| crystal | space group | theory | remark | ΔH_mix relative to MnHfSb2 (P-3m1) and FeHfSb2 (P-3m1) [meV atom⁻¹] |
|---|---|---|---|---|
| Mn2FeHf3Sb6 | P-31m | AM05 | doubtful: it includes the strain energy of another functional's geometry | 34.64 |